DFT results

Task: estimate the r2SCAN result for the orthorhombic PaNi₂OsBe₂(111) surface (Cmmm, #65) (spin-unpolarized).
Answer: workfunction 4.21 eV

Task: estimate the r2SCAN+rVV10 with HSE06 band edges result for C2/m CuAl(10-1) on F-43m ZnS(110) (remark: this method failed a lab check: a barrier's change between two metals on one substrate).
Answer: Schottky barrier to the conduction band 1.39 eV and Schottky barrier to the valence band 2.01 eV

Task: estimate the r2SCAN+rVV10 result for P63/mmc Hf(10-10) on Pna21 MgSiN2(100) (remark: this method failed a lab check: work of separation).
Answer: work of separation W_sep 3.66 J/m2

Task: estimate the r2SCAN+rVV10 result for hexagonal Hf (0001) grown on hexagonal Ta₂AlC (0001).
Answer: work of separation W_sep 5.27 J/m2, shortest nearest-neighbour distance across the interface 3.04 angstrom and work function difference (Hf minus Ta₂AlC) -0.407 eV

Q: What does r2SCAN give for amorphous Zr0.6Ca0.4O1.6 on 4H-SiC (remark: a learned potential made the glass)?
A: The density of the dielectric is 4.27 g/cm3 and the insulator ε∞ is 3.81.

Task: estimate the r2SCAN+rVV10 result for cubic ScN (100) grown on SiC (110) (F4̄3m).
Answer: work of separation W_sep 1.15 J/m2, shortest nearest-neighbour distance across the interface 1.92 angstrom and interface dipole -1.95 eV

Task: estimate the r2SCAN+rVV10 result for tetragonal TiAl₃ (112) grown on B1 CdO (100), fit 2.
Answer: shortest nearest-neighbour distance across the interface 1.82 angstrom and interface dipole 0.476 eV

Q: What does r2SCAN+rVV10 give for tetragonal CsAgO (100) grown on rhombohedral Y₆WO₁₂ (011̄2)?
A: The work of separation W_sep is 1.45 J/m2, the shortest nearest-neighbour distance across the interface is 2.25 angstrom and the interface dipole is -0.816 eV.

Q: What does r2SCAN+rVV10 with HSE06 band edges give for Fd-3m ZnAl2O4(110) on Pbam Bi2Al4O9(100)?
A: The valence band offset Ev(ZnAl₂O₄) − Ev(Bi₂Al₄O₉) is -0.793 eV and the conduction band offset Ec(ZnAl₂O₄) − Ec(Bi₂Al₄O₉) is 1.39 eV.

Q: What does r2SCAN+rVV10 give for P-6m2 WC(10-10) on Fm-3m Cu(100)?
A: The work of separation W_sep is 3.59 J/m2, the shortest nearest-neighbour distance across the interface is 1.91 angstrom and the work function difference (WC minus Cu) is 0.938 eV.

Q: What does r2SCAN+rVV10 give for Fm-3m LiF(100) on I4/mmm OsAl2(001)?
A: The work of separation W_sep is 0.400 J/m2, the shortest nearest-neighbour distance across the interface is 1.90 angstrom and the interface dipole is -1.51 eV.

Task: estimate the r2SCAN+rVV10 result for NaCl-type LiI (110) grown on tetragonal CuInS₂ (101).
Answer: work of separation W_sep 0.594 J/m2, shortest nearest-neighbour distance across the interface 2.35 angstrom and interface dipole -1.01 eV

Q: What does r2SCAN give for tetragonal Ti₃P (I4̄, #82)?
A: The volume is 15.3 A^3/atom.

Q: What does r2SCAN+rVV10 give for the Fe (110)–SnO2-terminated BaSnO₃ (001) interface?
A: The interfacial separation is 1.82 angstrom.

Task: estimate the r2SCAN result for tetragonal CuBS₂ (I4̄2d, #122).
Answer: net magnetic moment μ 0.00 Bohr magnetons per atom

Task: estimate the r2SCAN result for tetragonal NdPtAl₃ (I4mm, #107) (remark: 4f levels left out).
Answer: calculated Eg 0.00 eV

Task: estimate the r2SCAN+rVV10 result for the TiN (001)–ZrSiO₄ (100) interface.
Answer: interfacial separation 2.06 angstrom

Q: What does r2SCAN+rVV10 with HSE06 band edges give for a cubic CaS (100)/tetragonal CaHI (001) heterostructure?
A: The valence band offset Ev(CaS) − Ev(CaHI) is 1.51 eV and the conduction band offset Ec(CaS) − Ec(CaHI) is 0.987 eV.

Q: What does r2SCAN+rVV10 give for Fm-3m NaCl(110) on P-4m2 Ga2AsP(100) [zincblende (110)], fit 2?
A: The work of separation W_sep is 0.766 J/m2, the shortest nearest-neighbour distance across the interface is 2.51 angstrom and the interface dipole is -1.51 eV.

Q: What does r2SCAN+rVV10 give for tetragonal BiOCl (001) grown on monoclinic ZnAs₂ (100)?
A: The work of separation W_sep is 0.329 J/m2, the shortest nearest-neighbour distance across the interface is 3.37 angstrom and the interface dipole is 0.464 eV.

Task: estimate the r2SCAN result for cubic Ti₂WIn (Fm3̄m, #225).
Answer: ΔEf -0.11 eV/atom

Task: estimate the r2SCAN+rVV10 with HSE06 band edges result for a trigonal Te (101̄0)/tetragonal MnO₂ (100) heterostructure.
Answer: valence band offset Ev(Te) − Ev(MnO₂) 1.59 eV and conduction band offset Ec(Te) − Ec(MnO₂) 0.225 eV

Task: estimate the r2SCAN+rVV10 with HSE06 band edges result for a cubic KCl (100)/stannite-type Cu₂CdSnTe₄ (001) heterostructure.
Answer: valence band offset Ev(KCl) − Ev(Cu₂CdSnTe₄) -3.25 eV and conduction band offset Ec(KCl) − Ec(Cu₂CdSnTe₄) 2.83 eV

Task: estimate the r2SCAN+rVV10 result for tetragonal MgF₂ (101) grown on hexagonal WS₂ (0001).
Answer: work of separation W_sep 0.280 J/m2, shortest nearest-neighbour distance across the interface 2.91 angstrom and interface dipole 0.199 eV

Q: What does r2SCAN+rVV10 give for trigonal La₂O₃ (0001) grown on trigonal Ho₂O₂Se (0001)?
A: The work of separation W_sep is 2.17 J/m2, the shortest nearest-neighbour distance across the interface is 2.28 angstrom and the interface dipole is -0.663 eV.

Task: estimate the r2SCAN+rVV10 result for hexagonal Ti (0001) grown on t-ZrO₂ (100), fit 4.
Answer: shortest nearest-neighbour distance across the interface 1.95 angstrom and interface dipole 2.87 eV

Task: estimate the HSE06+SOC result for the interface of In₀.₅Ga₀.₅As₀.₉₃₇₅P₀.₀₆₂₅ with In₀.₃₇₅Al₀.₆₂₅As₀.₈₇₅P₀.₁₂₅ (substrate: InP(001)).
Answer: conduction band offset Ec(In₀.₃₇₅Al₀.₆₂₅As₀.₈₇₅P₀.₁₂₅) − Ec(In₀.₅Ga₀.₅As₀.₉₃₇₅P₀.₀₆₂₅) 0.690 eV, valence band offset Ev(In₀.₅Ga₀.₅As₀.₉₃₇₅P₀.₀₆₂₅) − Ev(In₀.₃₇₅Al₀.₆₂₅As₀.₈₇₅P₀.₁₂₅) 0.284 eV, calculated energy gap of In₀.₅Ga₀.₅As₀.₉₃₇₅P₀.₀₆₂₅ 0.698 eV and calculated energy gap of In₀.₃₇₅Al₀.₆₂₅As₀.₈₇₅P₀.₁₂₅ 1.67 eV

Task: estimate the PBEsol result for the tetragonal LaErIr₂(110) surface (P4/mmm, #123).
Answer: workfunction 3.15 eV

Q: What does r2SCAN+rVV10 give for ML SnS contacted by TiS₂?
A: The unrelaxed work of separation W_sep is 0.406 J/m2, the interfacial spacing is 2.96 angstrom, the contact work function is 5.92 eV and the vacuum level shift on adding the 2D layer is -0.949 eV.

Q: What does r2SCAN+rVV10 give for cubic ScSb (100) grown on hexagonal InGaO₃ (112̄0)?
A: The shortest nearest-neighbour distance across the interface is 2.08 angstrom and the interface dipole is 0.567 eV.

Q: What does r2SCAN+rVV10 with HSE06 band edges give for a cubic ZnSe (110)/cubic InP (110) heterostructure?
A: The valence band offset Ev(ZnSe) − Ev(InP) is -0.440 eV and the conduction band offset Ec(ZnSe) − Ec(InP) is 0.519 eV.

Q: What does a dielectric-dependent hybrid+SOC give for the interface of PbTiO₃ with NaTaₓSb₁₋ₓO₃ (x = 0.5) (substrate: SrTiO₃(001)) (remark: this method failed a lab check: barrier for electrons)?
A: The conduction band offset Ec(NaTa₀.₅Sb₀.₅O₃) − Ec(PbTiO₃) is 1.12 eV.